Computed values

Task: estimate the HSE06 on r2SCAN geometries result for a Ga atom (bonded to 4 O at 1.82 to 1.88 Å) (the 2nd highest in coupling of 3 such) in low-density amorphous InGaZnO4 (4.75 g/cm³) (sample 2, generated by quenching, no defect introduced) (remark: such values missed their lab check; a learned potential made the glass).
Answer: ⁷¹Ga quadrupole coupling C_Q (eQV_zz/h) 13.1 MHz

Q: What does r2SCAN give for a Ga atom (neighbours O at 1.83, 1.83 and 1.84 Å; H at 1.68 Å; nearest metal Ga at 2.93 Å; 1.68 Å from the defect) at an O vacancy holding one H (charge -1; as H on metal; the missing O was bonded to 1 In and 2 Ga; nearest metals Ga at 1.8 Å, Ga at 2.0 Å, Ga at 2.8 Å, In at 3.0 Å and Zn at 3.3 Å) in amorphous indium gallium zinc oxide with an atomic ratio of In:Ga:Zn = 1:3:2 (remark: such values missed their lab check; a learned potential made the glass; metals trap two of the electrons, and in HSE06 such forms are almost never as stable as charge +1; includes a lasting rearrangement of the glass)?
A: The ⁷¹Ga quadrupole coupling C_Q (eQV_zz/h) is 14.6 MHz and the electric field gradient asymmetry parameter is 0.66.

Q: What does LAK on r2SCAN geometries give for a Ga atom (neighbours O at 1.86, 1.88, 2.05 and 2.15 Å; H at 1.64 Å; nearest metal Ga at 3.07 Å; 1.64 Å from the defect) at an O vacancy holding one H (charge +1; as H on metal; the missing O was bonded to 3 Ga; nearest metals Ga at 1.8 Å, Ga at 1.8 Å, Ga at 2.6 Å, Ga at 3.1 Å and Ga at 3.4 Å) in amorphous Ga2O3 (remark: such values missed their lab check; a learned potential made the glass)?
A: The ⁷¹Ga quadrupole coupling C_Q (eQV_zz/h) is 15.5 MHz and the electric field gradient asymmetry parameter is 0.86.